PBE run on orthorhombic MgAg3 (Cmmm), Al substitutional on Mg, substitution level 1/8 finished: a = 5.880 Å, b-axis length = 8.071 Å, lattice constant c = 3.036 Å, average distance from the impurity site to the 12 nearest atoms = 2.916 Å, relative change in volume per atom = -0.673 %
PW91 run on monoclinic Co2GeSi (P2_1), (100) face, film thickness 4.5 Å (remark: doubtful: it includes the strain energy of another functional's geometry) finished: surface formation energy = 1.6 J m-2